Calculated properties

At the GGA-PBEsol level, a 2D sheet of HfPtSeSTe₂ shows a computed band gap of 0.0 eV.